Calculated properties

We ran r²SCAN on ZrNb3C4 (R-3m) (remark: metallic, and in good metals electrons carry most of the heat) and found that its electronic thermal conductivity by Wiedemann Franz at 300 K is 21 W/(m K), its bulk over shear modulus is 1.42, its longitudinal sound speed is 8.71 km/s, its transverse sound speed is 5.25 km/s, its mean sound speed is 5.81 km/s, its Debye temperature is 762 K and its minimum lattice thermal conductivity is 2.1 W/(m K).
When intermetallic ScZr2Ag (P4mm) is calculated with r²SCAN (remark: metallic, and in good metals electrons carry most of the heat), the electronic thermal conductivity by Wiedemann Franz at 300 K is 7.5 W/(m K), the bulk over shear modulus is 2.18, the longitudinal sound speed is 4.70 km/s, the transverse sound speed is 2.50 km/s, the mean sound speed is 2.80 km/s, the Debye temperature is 298 K and the minimum lattice thermal conductivity is 0.69 W/(m K).
We ran r²SCAN on Ta2NiAs (P21/m) (remark: metallic, and in good metals electrons carry most of the heat) and found that its electronic thermal conductivity by Wiedemann Franz at 300 K is 19 W/(m K), its bulk over shear modulus is 2.23, its longitudinal sound speed is 5.15 km/s, its transverse sound speed is 2.73 km/s, its mean sound speed is 3.05 km/s, its Debye temperature is 367 K and its minimum lattice thermal conductivity is 0.96 W/(m K).
We ran r²SCAN on intermetallic TbPdGa (Pnma) (remark: metallic, and in good metals electrons carry most of the heat) and found that its electronic thermal conductivity by Wiedemann Franz at 300 K is 15 W/(m K), its bulk over shear modulus is 4.07, its longitudinal sound speed is 3.81 km/s, its transverse sound speed is 1.64 km/s, its mean sound speed is 1.85 km/s, its Debye temperature is 204 K and its minimum lattice thermal conductivity is 0.54 W/(m K).
We ran r²SCAN on barium platinum tin germanide (BaPtSnGe2) (I4mm) (remark: metallic, and in good metals electrons carry most of the heat) and found that its electronic thermal conductivity by Wiedemann Franz at 300 K is 41 W/(m K), its bulk over shear modulus is 2.10, its longitudinal sound speed is 3.92 km/s, its transverse sound speed is 2.11 km/s, its mean sound speed is 2.36 km/s, its Debye temperature is 245 K and its minimum lattice thermal conductivity is 0.55 W/(m K).
When intermetallic Hf2Zr2Al3 (P6/mmm) is calculated with r²SCAN (remark: metallic, and in good metals electrons carry most of the heat), the electronic thermal conductivity by Wiedemann Franz at 300 K is 29 W/(m K), the bulk over shear modulus is 1.31, the longitudinal sound speed is 5.56 km/s, the transverse sound speed is 3.42 km/s, the mean sound speed is 3.78 km/s, the Debye temperature is 419 K and the minimum lattice thermal conductivity is 0.96 W/(m K).
We ran r²SCAN on La2AlSi (Amm2) (remark: metallic, and in good metals electrons carry most of the heat) and found that its electronic thermal conductivity by Wiedemann Franz at 300 K is 8.6 W/(m K), its bulk over shear modulus is 1.56, its longitudinal sound speed is 4.62 km/s, its transverse sound speed is 2.72 km/s, its mean sound speed is 3.01 km/s, its Debye temperature is 296 K and its minimum lattice thermal conductivity is 0.61 W/(m K).
We ran r²SCAN on rhodium iridium zinc silicide (RhIrZnSi) (F-43m) (remark: metallic, and in good metals electrons carry most of the heat) and found that its electronic thermal conductivity by Wiedemann Franz at 300 K is 48 W/(m K), its bulk over shear modulus is 4.04, its longitudinal sound speed is 5.18 km/s, its transverse sound speed is 2.24 km/s, its mean sound speed is 2.53 km/s, its Debye temperature is 320 K and its minimum lattice thermal conductivity is 0.97 W/(m K).
We ran r²SCAN on intermetallic Zr2NbAu (P4/mmm) (remark: metallic, and in good metals electrons carry most of the heat) and found that its electronic thermal conductivity by Wiedemann Franz at 300 K is 23 W/(m K), its bulk over shear modulus is 3.50, its longitudinal sound speed is 4.33 km/s, its transverse sound speed is 1.97 km/s, its mean sound speed is 2.22 km/s, its Debye temperature is 243 K and its minimum lattice thermal conductivity is 0.62 W/(m K).
We ran r²SCAN on titanium tantalum carbide (Ti5TaC6) (C2/m) (remark: metallic, and in good metals electrons carry most of the heat) and found that its electronic thermal conductivity by Wiedemann Franz at 300 K is 55 W/(m K), its bulk over shear modulus is 1.32, its longitudinal sound speed is 9.16 km/s, its transverse sound speed is 5.63 km/s, its mean sound speed is 6.21 km/s, its Debye temperature is 850 K and its minimum lattice thermal conductivity is 2.4 W/(m K).
We ran r²SCAN on niobium iridium phosphide (NbIrP) (P-62m) (remark: metallic, and in good metals electrons carry most of the heat) and found that its electronic thermal conductivity by Wiedemann Franz at 300 K is 3.6 W/(m K), its bulk over shear modulus is 2.47, its longitudinal sound speed is 5.69 km/s, its transverse sound speed is 2.92 km/s, its mean sound speed is 3.27 km/s, its Debye temperature is 399 K and its minimum lattice thermal conductivity is 1.1 W/(m K).
We ran r²SCAN on intermetallic BaAgAl3 (I4mm) (remark: metallic, and in good metals electrons carry most of the heat) and found that its electronic thermal conductivity by Wiedemann Franz at 300 K is 30 W/(m K), its bulk over shear modulus is 1.66, its longitudinal sound speed is 4.71 km/s, its transverse sound speed is 2.72 km/s, its mean sound speed is 3.02 km/s, its Debye temperature is 314 K and its minimum lattice thermal conductivity is 0.69 W/(m K).